Calculated properties

We ran DFT-HSE06 on a silicon–tungsten defect pair (Si(Hf)–W(Hf)) in baddeleyite-type hafnium oxide (charge -2, spin 1, about C1 symmetry, nucleus: W with 6 O at 2.02 to 2.24 Å, part of the defect and with the most spin) (remark: transition-metal guests' couplings missed their lab check; may be spin-contaminated; much of the isotropic part may be the PAW potential's error; the PAW potential made test molecules' isotropic parts too large; the orbital term is left out, and may be large; the isotropic part lacks core polarization; in a test radical the isotropic part was over 25% off the all-electron value) and found that its ¹⁸³W A-tensor principal component with the smallest absolute value is -251 MHz, its intermediate-magnitude principal value of A(¹⁸³W) is -257 MHz and its ¹⁸³W hyperfine coupling Azz (principal component with the largest absolute value) is -261 MHz.

When substitutional tungsten in diamond cubic silicon (charge -1, spin 1/2, about D2d symmetry, nucleus: W with 4 Si at 2.41 Å, part of the defect and with the most spin) is calculated with DFT-HSE06 (remark: transition-metal guests' couplings missed their lab check; much of the isotropic part may be the PAW potential's error; the PAW potential made test molecules' isotropic parts too large; the orbital term is left out, and may be large; the isotropic part lacks core polarization; in a test radical the isotropic part was over 25% off the all-electron value), the ¹⁸³W A-tensor principal component with the smallest absolute value is -13.0 MHz, the intermediate-magnitude principal value of A(¹⁸³W) is -58.5 MHz and the ¹⁸³W hyperfine coupling Azz (principal component with the largest absolute value) is -58.5 MHz.